Simulation summary

## saddle point for the gas-phase Zr(OH)₃Cl + H₂O → Zr(OH)₄ + HCl protonolysis reaction, singlet PES
ωB97X-D3(BJ) results
Zr-Cl distance (breaking bond): 3.01 Å
Zr-Cl Mayer bond order (breaking bond): 0.28
H-O distance (breaking bond): 1.43 Å
H-O Mayer bond order (breaking bond): 0.20
Zr-O distance (forming bond): 2.05 Å
Zr-O Mayer bond order (forming bond): 0.67